[HSE06 with spin-orbit coupling where it matters, at 300 K] Cu2ZnSnTe2Se2 (C2): hole density-of-states effective mass (HSE06) = 0.52 mₑ
[HSE06 with spin-orbit coupling where it matters, at 300 K] Cd2PCl2 (P21/c): hole density-of-states effective mass (HSE06) = 1.19 mₑ
[HSE06 with spin-orbit coupling where it matters, at 300 K] Ag2HgSnTe2Se2 (C2): hole density-of-states effective mass (HSE06) = 0.55 mₑ
[HSE06 with spin-orbit coupling where it matters, at 300 K] In2SiTe6 (C2/c): hole density-of-states effective mass (HSE06) = 3.04 mₑ
[HSE06 with spin-orbit coupling where it matters, at 300 K] AgCu2PS4 (Pmn21): hole density-of-states effective mass (HSE06) = 0.74 mₑ
[HSE06 with spin-orbit coupling where it matters, at 300 K] CuGa2AsTe2 (I-4m2): hole density-of-states effective mass (HSE06) = 0.28 mₑ
[HSE06 with spin-orbit coupling where it matters, at 300 K] TlPrS2 (R-3m) (remark: without spin-orbit coupling): hole density-of-states effective mass (HSE06) = 0.34 mₑ
[HSE06 with spin-orbit coupling where it matters, at 300 K] CuAu-ordered GaSb0.5As0.5 (P-4m2): hole density-of-states effective mass (HSE06) = 0.23 mₑ
[HSE06 with spin-orbit coupling where it matters, at 300 K] ZnAlAsSe (Pmn21): hole density-of-states effective mass (HSE06) = 0.65 mₑ
[HSE06 with spin-orbit coupling where it matters, at 300 K] BeGeAsP (I212121): hole density-of-states effective mass (HSE06) = 0.36 mₑ
[HSE06 with spin-orbit coupling where it matters, at 300 K] stannite-type Ag2ZnSnS4: hole density-of-states effective mass (HSE06) = 1.43 mₑ
[HSE06 with spin-orbit coupling where it matters, at 300 K] Ag2CdSnTe4 (I-4), carriers: holes: hole density-of-states effective mass (HSE06) = 0.45 mₑ